CoCu [P4/nmm], 2 + 2 superlattice by LDA (VWN) => density of states within about 0.4 eV of the Fermi level 0.943 states/eV per atom, spin polarisation near the Fermi level -51.78 %, largest spin moment on one atom 1.509 μB
ordered Hf0.5Ti0.5H2 [P4/mmm, tetragonal], 1 + 1 superlattice by TPSS => density of states within about 0.4 eV of the Fermi level 0.304 states/eV per atom
CoCuAl [P3m1, trigonal] by GGA-PBE => density of states within about 0.4 eV of the Fermi level 0.824 states/eV per atom, spin polarisation near the Fermi level -43.86 %, largest spin moment on one atom 1.136 μB
NiIr [Pmmm, orthorhombic], 3 + 3 superlattice by GGA-PBE => density of states within about 0.4 eV of the Fermi level 1.469 states/eV per atom, spin polarisation near the Fermi level -11.77 %, largest spin moment on one atom 0.274 μB, Drude plasma energy (mean over directions) 5.209 eV, resistivity times mean free path, ρλ (mean over directions) 6.047 10⁻¹⁶ Ω m²
Al4N2PAs [Pm, monoclinic] by revPBE+D3(BJ) => density of states within about 0.4 eV of the Fermi level 0.081 states/eV per atom
Pt2BiSn [P-6m2] by GGA-PBEsol => density of states within about 0.4 eV of the Fermi level 0.401 states/eV per atom
Zn4SSeTe2 [P4mm, tetragonal] by DFT-LDA => density of states within about 0.4 eV of the Fermi level 0.219 states/eV per atom
DyPtBi [F-43m] by r²SCAN (remark: doubtful) => density of states within about 0.4 eV of the Fermi level 1.504 states/eV per atom, spin polarisation near the Fermi level -86.20 %
In2Ga2P2BiSb [P3m1, trigonal], 1 + 1 superlattice by GGA-PBEsol => density of states within about 0.4 eV of the Fermi level 0.251 states/eV per atom
Ga2AlInN2As2 [P3m1, trigonal], 2 + 2 superlattice by rSCAN (remark: doubtful: differences from other cells or methods may come from unequal k-meshes, smearings or other settings) => density of states within about 0.4 eV of the Fermi level 0.201 states/eV per atom
Hf2PtGa [Pmmm, orthorhombic] by r²SCAN => density of states within about 0.4 eV of the Fermi level 0.751 states/eV per atom
TiWAl2Co2 [P-4m2, tetragonal], 2 + 2 superlattice by GGA-PBE => density of states within about 0.4 eV of the Fermi level 0.970 states/eV per atom, spin polarisation near the Fermi level -3.38 %, largest spin moment on one atom 0.312 μB
SnSi2CGe2 [Imm2, orthorhombic] by GGA-PBE => density of states within about 0.4 eV of the Fermi level 0.204 states/eV per atom
Au (gold) [Fm-3m, cubic] by WC => density of states within about 0.4 eV of the Fermi level 0.286 states/eV per atom
ZrTaMo [Cmme, orthorhombic], 2 + 2 superlattice by r²SCAN => density of states within about 0.4 eV of the Fermi level 1.062 states/eV per atom
WSiGe [P4/mmm], 1 + 1 superlattice by GGA-PBE => density of states within about 0.4 eV of the Fermi level 0.215 states/eV per atom, shear modulus (Hill average) 157.4 GPa, Young's modulus (Hill average) 371.8 GPa, Poisson's ratio (Hill average) 0.181, longitudinal speed of sound in a polycrystal 6.109 km/s, transverse speed of sound in a polycrystal 3.812 km/s
Co2Ir2NiCu3 [P1], 2 + 2 superlattice by GGA-PBE => density of states within about 0.4 eV of the Fermi level 1.105 states/eV per atom, spin polarisation near the Fermi level -37.28 %, largest spin moment on one atom 1.832 μB
Ru2ZnGe [P4/mmm, tetragonal] by r²SCAN => density of states within about 0.4 eV of the Fermi level 0.864 states/eV per atom
Pb2GeSi [P-4m2] by GGA-PBE => density of states within about 0.4 eV of the Fermi level 0.141 states/eV per atom
LiAg3 [P6_3/mmc, hexagonal] by r²SCAN => density of states within about 0.4 eV of the Fermi level 0.276 states/eV per atom
HfTiCN [C2/m, monoclinic], 1 + 1 superlattice by DFT-LDA => density of states within about 0.4 eV of the Fermi level 0.305 states/eV per atom
Ta2Nb2Si3Ge [Pm, monoclinic] by LDA+SOC => density of states within about 0.4 eV of the Fermi level 0.439 states/eV per atom
HfZrVN3 [P3m1, trigonal] by r2SCAN+rVV10 (remark: doubtful) => density of states within about 0.4 eV of the Fermi level 0.528 states/eV per atom
TiSe (titanium monoselenide) [Pnma, orthorhombic] by LAK (remark: doubtful: the average over energy may be far from the value at the Fermi level itself, and can even change the other way) => density of states within about 0.4 eV of the Fermi level 0.520 states/eV per atom